Crystal, Symmetry, System, Functional, Remark, Result
the aqueous cleavage of the Ge-Si bond of Ge(SiH3)(OH)2-SiH3 (a cluster model of SiGe) by OH⁻, -, "4 further explicit waters, etchant at 1 mol/L, associative path", ωB97M-V/SMD//B3LYP-D4, this method missed its lab check; ωB97M-V's barriers for Ge and SiGe are far above those from measured etch rates, "Gibbs energy of activation at 25 °C taken as the largest increase from the reactants or any preceding minimum 70.6 kJ mol⁻¹; log₁₀(k_TST/s⁻¹) per bond (25 °C, [etchant] = 1 M) 0.4; log_10 of the second-order transition-state theory rate constant per bond in M⁻¹ s⁻¹ (25 °C, dilute limit) 0.4"
interstitial Cu at the (11-22) twin boundary in WC-type TaN, -, one solute atom per 0.84 nm², RPBE, not checked against measurements, energy of the solute at its most stable segregation site minus that at an interstitial site in bulk TaN -7.26 eV
"freestanding (100)-oriented Hf₀.₅Zr₀.₅O₂ thin film 6 cation layers thick, cut from the ferroelectric orthorhombic Pca2_1 phase", -, "polar axis c, Hf and Zr in alternate planes, 1×2 cell, bare, doped with 1 Ce for Hf per 51 Å² cell, dopants in the outermost cation layer at the face with the lower vacuum level before doping", LDA on r²SCAN+rVV10 geometries, the same calculation in r2SCAN+rVV10 missed its lab check; the doped film is only metastable; includes a lasting rearrangement of the host, "energy change on moving Ce from the film's middle to the site, negative if favorable -0.981 eV per Ce"
gaseous dicobalt octacarbonyl (Co2(CO)8), -, "C atom (bonded to O and Co; one of 6 alike), single molecule in vacuum", r²SCAN on r²SCAN+rVV10 geometries, -, "initial-state Bader charge of C (no core hole) 1.01 e; final-state partial charge on C from Bader analysis, including the charge of the core hole 0.47 e; CLS_max − CLS_min for C 1s over like atoms (initial state) 0.22 eV"
β-Si₃N₄, -, "substitutional Ag impurity at the Si site (AgSi), charge +1, spin 2, about Cs symmetry, nucleus: Si with 4 N at 1.69 to 1.74 Å, 3.6 Å from the atom with the most spin, mean of 2 alike", DFT-HSE06, the ground state is unsure; the isotropic part lacks core polarization, ²⁹Si isotropic hyperfine coupling constant 5.69 MHz; anisotropic ²⁹Si hyperfine constant b (A∥ = a + 2b) 0.24 MHz
Pca2₁ HfO₂ with Ba on 6.25% and Nb on 12.5% of the cation sites, -, "fully relaxed, one Hf₂₆Nb₄Ba₂O₆₄ SQS, uniform switching through the tetragonal P4_2/nmc structure", r²SCAN+rVV10, -, "average anion displacement during polarization switching, measured against the cations 0.591 Å; effective charge of an anion over its travel -1.92 e"
Rh, Fm3̄m, "kink in the A-type step on the (111) surface, modeled as a stepped and kinked (15 13 23) surface, not reconstructed, inter-kink distance = 12.0 Å, terrace width = 8.7 Å", LDA on rescaled PBEsol geometries, the same calculation in r2SCAN+rVV10 missed its lab check; not converged with the slab's thickness or the k-mesh, "E_kink 251 meV; average distance between independent, thermally generated kinks as estimated at 25 °C 2300 nm; average distance between independent, thermally generated kinks as estimated at 200 °C 63 nm; average distance between independent, thermally generated kinks as estimated at 400 °C 10 nm"
"substitutional Ge_(1−x)Cd_x (Fd-3m, x = 3.12%, [Cd] = 1.4×10²¹ cm⁻³)", -, "non-SOC calculation, ordered array of neutral impurities, host at its undoped r2SCAN lattice constants, conduction band edge defined at L", TASK on r²SCAN geometries, not checked against measurements, "VBM shift upon doping, with host-core alignment 0.469 eV; spectral weight P_Km(k) of the valence band edge state 79 %; Cd-projected weight of the valence-band edge 7.9 %; CBM energy of the doped crystal relative to the pristine CBM, after alignment at the host cores 0.157 eV; band-unfolding weight of the CBM state 85 %; Cd share of the CB edge 0.8 %"
an extra Zn atom in amorphous ZrSiO4, -, "charge 0, mean over cells' lowest sites", DFT-r2SCAN, a learned potential made the glass, Zn Bader charge 0.53 e; total magnetic moment 0.0 μ_B
"freestanding Hf₀.₅Zr₀.₅O₂ membrane with (001) faces and 2 cation layers, derived from the monoclinic P21/c polymorph", -, "alternating Hf and Zr planes, 2 H₂O adsorbed per 27 Å² cell on each surface", PBEsol on r²SCAN+rVV10 geometries, not checked against measurements, E − E_ref (ref.: bulk monoclinic P21/c with isolated H₂O at 0 K) -115.7 meV per cation
wurtzite GaN with Sr on 8.33% of the cation sites and Ge on 8.33% of the cation sites, -, "stress-free, one quasi-random Ga40Sr4Ge4N48 cell, lowest unconstrained path found for polarization reversal in 48 formula units", HSE06 on r²SCAN+rVV10 geometries, not checked against measurements, activation barrier for ferroelectric switching 81.1 meV per formula unit
amorphous In-Ga-O with In:Ga = 3:1, -, "O atom (bonded to 3 In at 2.09 to 2.23 Å), pristine, quenched model 5", DFT-r2SCAN, such values missed their lab check; a learned potential made the glass, ¹⁷O quadrupole coupling C_Q (eQV_zz/h) 1.78 MHz; quadrupolar asymmetry parameter η_Q 0.70